Calculated properties

At the r2SCAN level, As(O) in α-Al2O3 [R-3c] (total magnetic moment 1 μB for q = +2 and 0 μB for q = +1) (remark: one charge is never the lowest (negative U); such values missed their lab check) shows an E(q = +2, Req of q = +1) − E(q = +2, Req of q = +2) of 1.29 eV, a Huang–Rhys factor S for relaxation in charge state +2 from the geometry of charge state +1 of 26, an effective phonon frequency ħΩ for charge state +2 in the +2/+1 configuration coordinate diagram of 39 meV, an E(q = +1, Req of q = +2) − E(q = +1, Req of q = +1) of 1.42 eV, a Huang–Rhys factor S for relaxation in charge state +1 from the geometry of charge state +2 of 30 and an effective phonon frequency ħΩ for charge state +1 in the +2/+1 configuration coordinate diagram of 39 meV. According to HSE06, Sr on Hf's site next to a vacancy of O in monoclinic HfO2 [P21/c] (on the O site with 3 Hf neighbours at a mean 2.08 Å, net spin 0 μB at charge +2 and 1 μB at charge +1, in a metastable form at charge +1) (remark: one charge is never the lowest (negative U); such values missed their lab check) has an E(q = +2, Req of q = +1) − E(q = +2, Req of q = +2) of 1.30 eV, a Huang–Rhys factor S for relaxation in charge state +2 from the geometry of charge state +1 of 42, an effective phonon frequency ħΩ for charge state +2 in the +2/+1 configuration coordinate diagram of 26 meV, an E(q = +1, Req of q = +2) − E(q = +1, Req of q = +1) of 1.27 eV, a Huang–Rhys factor S for relaxation in charge state +1 from the geometry of charge state +2 of 39 and an effective phonon frequency ħΩ for charge state +1 in the +2/+1 configuration coordinate diagram of 28 meV.